Calculated properties

| compound | symmetry | system | theory | remark | γ$_{surf}$ [J/m²] |
|---|---|---|---|---|---|
| Rh$_{8}$Co(001) | I4/mmm | 7.5 Å thick film | LDA | not the ground state; doubtful: it includes the strain energy of another functional's geometry | 3.2 |
| Cd2OSe | Cmc21 | (100) surface, 3.7 Å film | MACE-MPA-0 (machine-learned potential) | - | 0.2 |
| CsCl-type CaHg(110) | - | 10.5 Å thick film | rev-vdW-DF2 | - | 0.7 |
| Zr$_{4}$ZnGaC$_{2}$(11-20) | P-6m2 | 4.9 Å thick film | LDA | doubtful: it includes the strain energy of another functional's geometry | 2.2 |
| CaFe$_{2}$SiP(100) | I4mm | 7.7 Å thick film | HSE06 | doubtful: it includes the strain energy of another functional's geometry | 0.3 |
| NiCuIn$_{4}$(101) | P4/mmm | 3.6 Å thick film | LDA | doubtful: it includes the strain energy of another functional's geometry | 0.9 |
| Na$_{2}$CrF$_{4}$(010) | P2$_{1}$/c | 9.4 Å thick film | r2SCAN | - | 0.5 |
| CoPt$_{5}$Ni$_{4}$(110) | P4/mmm | 5.7 Å thick film | EAM (force field) | - | 2.5 |